First-principles data

1. RuNbO4 (P-421m), (100) surface, 9.6 Å film: r2SCAN+D3(BJ)-ATM ionization potential (IP) 6.31 eV
2. Sc4Pd2Ag (R-3m, #166), (0001) surface plane, 7.4 Å thick film: r2SCAN+rVV10 electronic density of states near the Fermi level (within about 0.2 eV) 0.707 states/eV per atom
3. cobalt digermanide (I4/mcm, #140), (101) surface plane, 9.4 Å thick film: r2SCAN electronic density of states near the Fermi level (within about 0.2 eV) 0.579 states/eV per atom
4. CsPbBiCl6 (P312), (11-20) surface, 11.0 Å film: HSE06 calculated band gap Eg 4.26 eV
5. SnHgS2 (P-3m1, #164), (11-20) surface plane, 10.9 Å thick film: AM05 (remark: doubtful: it includes the strain energy of another functional's geometry) surface energy σ 0.27 J/m²
6. Mn2FePt2Ni7 (Cmmm), neutral Mn vacancy, 24-atom cell: r2SCAN mean outward relaxation of the nearest neighbours around the defect -0.035 angstrom, max. displacement of host atoms 0.059 angstrom
7. Co2AlGe2, film with its surfaces parallel to the (0001) planes, approximately 9 Å thick, indexed in the ordered unit cell, with Ga on the outermost Ge sites: SCAN+rVV10 electronic density of states near the Fermi level (within about 0.2 eV) 0.725 states/eV per atom
8. ordered Cd0.25Zn0.75Se (I-42m, #121): r2SCAN K0 62 GPa